Computed values

When an O atom (neighbours Ga at 1.86 Å (which has 4 O), Ga at 2.04 Å (5 O), In at 2.15 Å (6 O)) in amorphous InGaZnO4 (defect-free, quenched sample 3, 1 eV broadening, energy scale calibrated to ZnO's measured peak) is calculated with r2SCAN with half a core hole (remark: not checked against measurements; a learned potential made the glass), the O K-edge σ_abs at peak 1 of 4 is 1.12 Mb, the absolute height of the 2nd of 4 peaks in the oxygen K-edge absorption spectrum is 1.01 Mb, the O K-edge absorption cross section at the 3rd of 4 peaks is 0.74 Mb and the cross section at the 4th of 4 maxima in the O K-edge XANES is 0.42 Mb. We ran LAK with a full core hole on r2SCAN geometries on an O atom (of a hydroxyl; neighbours Ga at 1.94 Å (which has 5 O), Ga at 1.97 Å (5 O); H at 0.968 Å; 0.97 Å from the defect) at interstitial H (charge +1; as a hydroxyl; nearest metals Ga at 2.4 Å, Ga at 2.5 Å, Ga at 3.0 Å, Ga at 3.3 Å and Ga at 3.4 Å) in Ga2O3 in the amorphous phase (1 eV broadening, energies calibrated against the measured ZnO peak) (remark: not checked against measurements; a learned potential made the glass) and found that its absorption cross-section at the only O K-edge peak is 1.46 Mb. We ran r2SCAN with half a core hole on an O atom (neighbours Ga at 1.87 Å (which has 4 O), Ga at 1.87 Å (4 O), Ga at 1.88 Å (4 O)) in a-InGaZnO (In:Ga:Zn = 1:3:2) (defect-free, melt-quenched sample 4, broadened by 1 eV, energy scale aligned to the experimental peak of ZnO) (remark: not checked against measurements; a learned potential made the glass) and found that its O K-edge σ_abs at peak 1 of 2 is 1.08 Mb and its absolute height of the 2nd of 2 peaks in the oxygen K-edge absorption spectrum is 1.51 Mb. We ran r2SCAN with half a core hole on an O atom (neighbours Zn at 2.02 Å (which has 5 O), In at 2.15 Å (6 O), In at 2.17 Å (6 O), In at 2.20 Å (5 O)) in a-InGaZnO (In:Ga:Zn = 4:1:1) (1 eV broadening applied, energies calibrated with the experimental ZnO peak, for defect-free quenched realization 4 after reorganising to a lower-energy structure) (remark: not checked against measurements; a learned potential made the glass) and found that its O K-edge σ_abs at peak 1 of 2 is 1.03 Mb and its absolute height of the 2nd of 2 peaks in the oxygen K-edge absorption spectrum is 1.09 Mb. When an O atom (neighbours Ga at 1.86 Å (which has 4 O), Zn at 2.09 Å (3 O), In at 2.12 Å (6 O), Zn at 2.13 Å (4 O); 3.5 Å from the defect) at an O vacancy (charge 0; the missing O was bonded to 3 In and 1 Zn; nearest metals In at 1.8 Å, Zn at 1.8 Å, In at 2.2 Å, In at 2.9 Å and Zn at 3.7 Å) in a-InGaZnO (In:Ga:Zn = 1:1:2) (1 eV broadening, energies calibrated against the measured ZnO peak) is calculated with r2SCAN with a full core hole (remark: not checked against measurements; a learned potential made the glass), the O K-edge σ_abs at peak 1 of 2 is 1.17 Mb and the absolute height of the 2nd of 2 peaks in the oxygen K-edge absorption spectrum is 1.01 Mb. We ran r2SCAN with a full core hole on an O atom (neighbours Ga at 1.87 Å (which has 4 O), Ga at 1.91 Å (4 O), In at 2.22 Å (6 O), In at 2.46 Å (6 O); 2.22 Å from the defect) at an O vacancy (charge +2; the missing O was bonded to 1 In and 2 Ga; nearest metals Ga at 2.0 Å, In at 2.1 Å, Ga at 2.3 Å, Zn at 2.7 Å and In at 3.4 Å) in a-InGaZnO (In:Ga:Zn = 3:1:1) (1 eV broadening, energies calibrated against the measured ZnO peak) (remark: not checked against measurements; a learned potential made the glass) and found that its O K-edge σ_abs at peak 1 of 2 is 1.43 Mb and its absolute height of the 2nd of 2 peaks in the oxygen K-edge absorption spectrum is 0.93 Mb. When an O atom (neighbours Zn at 1.89 Å (which has 4 O), Zn at 1.96 Å (4 O), In at 2.09 Å (5 O), Zn at 2.19 Å (5 O); 2.5 Å from the defect) at an O vacancy (charge +2; the missing O was bonded to 3 In and 1 Zn; nearest metals In at 2.1 Å, In at 2.4 Å, Zn at 2.5 Å, In at 2.8 Å and Zn at 3.1 Å) in a-InGaZnO (In:Ga:Zn = 2:1:1) (1 eV broadening, energies calibrated against the measured ZnO peak) is calculated with r2SCAN with half a core hole (remark: not checked against measurements; a learned potential made the glass; includes a lasting rearrangement of the glass), the O K-edge σ_abs at peak 1 of 5 is 1.00 Mb, the absolute height of the 2nd of 5 peaks in the oxygen K-edge absorption spectrum is 1.06 Mb, the O K-edge absorption cross section at the 3rd of 5 peaks is 0.59 Mb, the cross section at the 4th of 5 maxima in the O K-edge XANES is 0.55 Mb and the cross section at the 5th of 5 maxima in the O K-edge XANES is 0.50 Mb. We ran LAK with a full core hole on r2SCAN geometries on an O atom (neighbours Zn at 1.89 Å (which has 4 O), Zn at 1.92 Å (4 O), In at 2.04 Å (5 O)) in a-InGaZnO (In:Ga:Zn = 3:1:2) (defect-free, melt-quenched sample 1, broadened by 1 eV, energy scale aligned to the experimental peak of ZnO) (remark: not checked against measurements; a learned potential made the glass) and found that its O K-edge σ_abs at peak 1 of 4 is 0.74 Mb, its absolute height of the 2nd of 4 peaks in the oxygen K-edge absorption spectrum is 0.67 Mb, its O K-edge absorption cross section at the 3rd of 4 peaks is 0.48 Mb and its cross section at the 4th of 4 maxima in the O K-edge XANES is 0.48 Mb. We ran LAK with a full core hole on r2SCAN geometries on an O atom (neighbours In at 2.12 Å (which has 4 O), In at 2.19 Å (5 O), In at 2.26 Å (4 O), In at 2.46 Å (5 O); 2.33 Å from the defect) at an O vacancy (charge 0; the missing O was bonded to 4 In; nearest metals In at 1.5 Å, In at 2.1 Å, In at 2.2 Å, In at 2.6 Å and Zn at 3.7 Å) in a-InGaZnO (In:Ga:Zn = 5:1:6) (1 eV broadening, energies calibrated against the measured ZnO peak) (remark: not checked against measurements; a learned potential made the glass) and found that its O K-edge σ_abs at peak 1 of 3 is 1.01 Mb, its absolute height of the 2nd of 3 peaks in the oxygen K-edge absorption spectrum is 0.69 Mb and its O K-edge absorption cross section at the 3rd of 3 peaks is 0.84 Mb. We ran r2SCAN with a full core hole on an O atom (neighbours In at 2.07 Å (which has 5 O), In at 2.12 Å (5 O), In at 2.16 Å (5 O); 2.6 Å from the defect) at an O vacancy (charge +2; the missing O was bonded to 3 In and 1 Zn; nearest metals Zn at 2.3 Å, In at 2.3 Å, In at 2.4 Å, In at 2.7 Å and Zn at 3.1 Å) in amorphous In-Ga-Zn oxide (In:Ga:Zn = 10:1:1) (1 eV broadening, energy scale calibrated to ZnO's measured peak) (remark: not checked against measurements; a learned potential made the glass) and found that its O K-edge σ_abs at peak 1 of 2 is 1.15 Mb and its absolute height of the 2nd of 2 peaks in the oxygen K-edge absorption spectrum is 0.66 Mb. When an O atom (neighbours Ga at 1.90 Å (which has 3 O), Ga at 1.90 Å (4 O), Zn at 2.01 Å (4 O); 2.37 Å from the defect) at an O vacancy (charge 0; the missing O was bonded to 1 Ga and 3 Zn; nearest metals Zn at 2.1 Å, Zn at 2.1 Å, Zn at 2.5 Å, Ga at 2.6 Å and Ga at 3.1 Å) in a-InGaZnO (In:Ga:Zn = 1:3:6) (1 eV broadening, energies calibrated against the measured ZnO peak) is calculated with LAK with a full core hole on r2SCAN geometries (remark: not checked against measurements; a learned potential made the glass), the O K-edge σ_abs at peak 1 of 3 is 1.19 Mb, the absolute height of the 2nd of 3 peaks in the oxygen K-edge absorption spectrum is 0.44 Mb and the O K-edge absorption cross section at the 3rd of 3 peaks is 0.46 Mb. When an O atom (neighbours Ga at 1.84 Å (which has 4 O), In at 2.11 Å (5 O), In at 2.21 Å (6 O); 2.57 Å from the defect) at an O vacancy (charge 0; the missing O was bonded to 2 In and 2 Ga; nearest metals Ga at 1.8 Å, In at 1.9 Å, Ga at 2.2 Å, In at 2.7 Å and Ga at 3.3 Å) in non-crystalline In-Ga oxide of metal composition In:Ga = 3:1 (1 eV broadening, energies calibrated against the measured ZnO peak) is calculated with r2SCAN with a full core hole (remark: not checked against measurements; a learned potential made the glass; it may ionize in a larger cell), the O K-edge σ_abs at peak 1 of 3 is 1.22 Mb, the absolute height of the 2nd of 3 peaks in the oxygen K-edge absorption spectrum is 0.72 Mb and the O K-edge absorption cross section at the 3rd of 3 peaks is 0.49 Mb. When an O atom (neighbours Zn at 1.90 Å (which has 3 O), Ga at 1.93 Å (5 O), In at 2.16 Å (4 O); 2.15 Å from the defect) at an O vacancy (charge +2; the missing O was bonded to 1 In and 3 Zn; nearest metals In at 1.6 Å, Zn at 2.5 Å, Zn at 2.5 Å, Zn at 2.7 Å and Ga at 3.0 Å) in a-InGaZnO (In:Ga:Zn = 1:1:4) (1 eV broadening, energies calibrated against the measured ZnO peak) is calculated with r2SCAN with half a core hole (remark: not checked against measurements; a learned potential made the glass), the O K-edge σ_abs at peak 1 of 5 is 1.07 Mb, the absolute height of the 2nd of 5 peaks in the oxygen K-edge absorption spectrum is 0.82 Mb, the O K-edge absorption cross section at the 3rd of 5 peaks is 0.86 Mb, the cross section at the 4th of 5 maxima in the O K-edge XANES is 0.63 Mb and the cross section at the 5th of 5 maxima in the O K-edge XANES is 0.66 Mb. When an O atom (neighbours Ga at 1.85 Å (which has 4 O), Ga at 1.87 Å (4 O), Zn at 2.09 Å (3 O); 3.16 Å from the defect) at an O vacancy (charge 0; the missing O was bonded to 1 In, 1 Ga and 2 Zn; nearest metals Zn at 1.6 Å, Ga at 1.8 Å, Zn at 1.8 Å, In at 2.9 Å and Zn at 3.4 Å) in amorphous In-Ga-Zn oxide (In:Ga:Zn = 2:1:2) (1 eV broadening, energy scale calibrated to ZnO's measured peak) is calculated with r2SCAN with half a core hole (remark: not checked against measurements; a learned potential made the glass), the O K-edge σ_abs at peak 1 of 4 is 0.87 Mb, the absolute height of the 2nd of 4 peaks in the oxygen K-edge absorption spectrum is 1.17 Mb, the O K-edge absorption cross section at the 3rd of 4 peaks is 1.36 Mb and the cross section at the 4th of 4 maxima in the O K-edge XANES is 0.48 Mb. We ran r2SCAN with half a core hole on an O atom (of a hydroxyl; neighbours Zn at 1.98 Å (which has 4 O), Zn at 2.05 Å (4 O), Zn at 2.06 Å (4 O); H at 0.989 Å; 0.99 Å from the defect) at interstitial H (charge +1; as a hydroxyl; nearest metals Zn at 2.3 Å, Zn at 2.4 Å, Zn at 2.8 Å, In at 2.9 Å and Zn at 2.9 Å) in a-InGaZnO (In:Ga:Zn = 4:2:3) (1 eV broadening, energies calibrated against the measured ZnO peak) (remark: not checked against measurements; a learned potential made the glass) and found that its absorption cross-section at the only O K-edge peak is 1.46 Mb. When an O atom (neighbours Ga at 1.83 Å (which has 4 O), Ga at 1.83 Å (4 O), In at 2.27 Å (6 O)) in non-crystalline In-Ga oxide of metal composition In:Ga = 1:1 (defect-free, melt-quenched sample 3, broadened by 1 eV, energy scale aligned to the experimental peak of ZnO) is calculated with r2SCAN with half a core hole (remark: not checked against measurements; a learned potential made the glass), the O K-edge σ_abs at peak 1 of 4 is 1.05 Mb, the absolute height of the 2nd of 4 peaks in the oxygen K-edge absorption spectrum is 0.94 Mb, the O K-edge absorption cross section at the 3rd of 4 peaks is 1.04 Mb and the cross section at the 4th of 4 maxima in the O K-edge XANES is 0.47 Mb. When an O atom (neighbours In at 2.04 Å (which has 5 O), In at 2.24 Å (5 O), In at 2.26 Å (6 O), In at 2.29 Å (7 O); 2.7 Å from the defect) at an O vacancy (charge 0; the missing O was bonded to 4 In; nearest metals In at 1.6 Å, In at 1.8 Å, In at 2.4 Å, In at 2.5 Å and In at 3.7 Å) in amorphous In2O3 (1 eV broadening, energy scale calibrated to ZnO's measured peak) is calculated with r2SCAN with a full core hole (remark: not checked against measurements; a learned potential made the glass), the O K-edge σ_abs at peak 1 of 4 is 0.99 Mb, the absolute height of the 2nd of 4 peaks in the oxygen K-edge absorption spectrum is 0.70 Mb, the O K-edge absorption cross section at the 3rd of 4 peaks is 0.64 Mb and the cross section at the 4th of 4 maxima in the O K-edge XANES is 0.44 Mb. We ran r2SCAN with half a core hole on an O atom (neighbours Zn at 1.95 Å (which has 4 O), Zn at 1.98 Å (4 O), In at 2.08 Å (6 O), In at 2.08 Å (6 O)) in non-crystalline In-Zn oxide of metal composition In:Zn = 1:3 (defect-free, melt-quenched sample 3, broadened by 1 eV, energy scale aligned to the experimental peak of ZnO) (remark: not checked against measurements; a learned potential made the glass) and found that its absorption cross-section at the only O K-edge peak is 1.33 Mb. When an O atom (neighbours Ga at 1.96 Å (which has 5 O), In at 2.07 Å (5 O), In at 2.12 Å (6 O); 3.97 Å from the defect) at an O vacancy (charge 0; the missing O was bonded to 2 Ga and 1 Zn; nearest metals Zn at 1.6 Å, Ga at 1.6 Å, Ga at 1.6 Å, Ga at 3.1 Å and Ga at 3.3 Å) in a-InGaZnO (In:Ga:Zn = 1:2:1) (1 eV broadening, energies calibrated against the measured ZnO peak) is calculated with r2SCAN with half a core hole (remark: not checked against measurements; a learned potential made the glass), the O K-edge σ_abs at peak 1 of 4 is 0.94 Mb, the absolute height of the 2nd of 4 peaks in the oxygen K-edge absorption spectrum is 0.80 Mb, the O K-edge absorption cross section at the 3rd of 4 peaks is 0.84 Mb and the cross section at the 4th of 4 maxima in the O K-edge XANES is 0.42 Mb.